Calculated properties

Crystal	Space group	Case	Functional	Remark	Result	lab value
Mn2SnS4	Cmmm	-	DFT-r2SCAN	-	computed largest Eg near the Fermi energy 0.619 eV; computed energy separation between the highest filled and lowest empty states 0.619 eV	-
Zn4Se3Te	Pmm2, No. 25	-	PBE0	-	computed largest Eg near the Fermi energy 2.829 eV; computed energy separation between the highest filled and lowest empty states 2.829 eV	-
Be2La2O5	C2/c	Se substituting for O (site 3 of 4), 1 in 20	DSH	-	computed largest Eg near the Fermi energy 5.886 eV; computed energy separation between the highest filled and lowest empty states 5.886 eV	-
K2PbCr2O8	R-3m	neutral O vacancy (site 1 of 2), 26-atom cell	DFT-PBEsol	doubtful: the cell's symmetry or starting geometry may have kept it from a lower structure	computed largest Eg near the Fermi energy 1.125 eV; computed energy separation between the highest filled and lowest empty states 0.000 eV	-
In2PAs	R3m, No. 160	silicon substituting for phosphorus (site 1 of 4), substituted fraction x = 1/12	DFT-HSE06	-	computed largest Eg near the Fermi energy 0.642 eV; computed energy separation between the highest filled and lowest empty states 0.000 eV	-
W2SSe3	P3m1, No. 156	molybdenum substituting for tungsten (site 4 of 4), substituted fraction x = 1/12	optPBE-vdW	-	computed largest Eg near the Fermi energy 0.751 eV; computed energy separation between the highest filled and lowest empty states 0.751 eV	-
IrPTe	P2_1/c, No. 14	-	GW (G0W0 from r2SCAN)	-	computed largest Eg near the Fermi energy 1.357 eV; computed energy separation between the highest filled and lowest empty states 1.357 eV	-
Cu2ZnGeS3Te	Cm, No. 8	silver substituting for copper, substituted fraction x = 1/8	DFT-HSE06	-	computed largest Eg near the Fermi energy 1.190 eV; computed energy separation between the highest filled and lowest empty states 1.190 eV	-
MgCd6Te7	Imm2, No. 44	-	DFT-HSE06	-	computed largest Eg near the Fermi energy 1.714 eV; computed energy separation between the highest filled and lowest empty states 1.714 eV	-
Mg3CdO4	Pmn21	Hg substituting for Cd, 1 in 4	DD-PBE0	-	computed largest Eg near the Fermi energy 4.430 eV; computed energy separation between the highest filled and lowest empty states 4.430 eV	-
B3N2P	C222, No. 21	carbon substituting for nitrogen (site 3 of 3), substituted fraction x = 1/8	DFT-HSE06	-	computed largest Eg near the Fermi energy 1.169 eV; computed energy separation between the highest filled and lowest empty states 0.000 eV	-
Pt3BSi8P6	P1, No. 1	closely spaced impurity pair	DFT-r2SCAN	-	computed largest Eg near the Fermi energy 0.426 eV; computed energy separation between the highest filled and lowest empty states 0.000 eV	-
BeSnPAs	I2_12_12_1, No. 24	niobium substituting for tin, substituted fraction x = 1/8	DD-PBE0	-	computed largest Eg near the Fermi energy 0.401 eV; computed energy separation between the highest filled and lowest empty states 0.401 eV; net spin magnetic moment per cell 1 Bohr magnetons; maximum local spin moment 0.588 Bohr magnetons	-
ThNAt	P4/nmm, No. 129	neutral interstitial hydrogen atom, 24 atoms/cell	DSH	doubtful	computed largest Eg near the Fermi energy 2.040 eV	-
Mg3Al2Si3O12	Ia-3d	neutral O vacancy, 80-atom cell	DFT-HSE06	-	computed largest Eg near the Fermi energy 4.777 eV; computed energy separation between the highest filled and lowest empty states 4.777 eV	undoped Mg3Al2Si3O12 (pyrope, Ia-3d): band gap 8.7 eV (300 K, normal-incidence specular reflectance)
orthorhombic GeS	-	copper substituting for germanium, substituted fraction x = 1/16	rVV10	-	computed largest Eg near the Fermi energy 1.204 eV; computed energy separation between the highest filled and lowest empty states 0.000 eV	undoped GeS (orthorhombic, Pnma): band gap 1.8 eV